Computed values

Compound, System, Method, Remark, "Fermi level, counted upwards from the conduction band minimum, at which the ion takes two electrons and parts into a neutral O vacancy and a distant ion (charge +1) [eV]"
chlorine substituting for oxygen in amorphous indium gallium zinc oxide (In:Ga:Zn = 1:3:6), in place of an O atom that had two Ga neighbors at 1.82 and 1.83 Å and one Zn neighbor at 1.98 Å, r2SCAN meta-GGA, a learned potential made the glass; not checked against measurements; one site in one model; includes a lasting rearrangement of the glass, 0.15
F on O's site in amorphous In-Ga-Zn oxide (In:Ga:Zn = 5:1:6), "at an O site originally bonded to In at 2.03 Å, Zn at 2.05 Å, In at 2.09 Å, Zn at 2.44 Å", HSE06 hybrid DFT, a learned potential made the glass; not checked against measurements; one site in one model, 0.36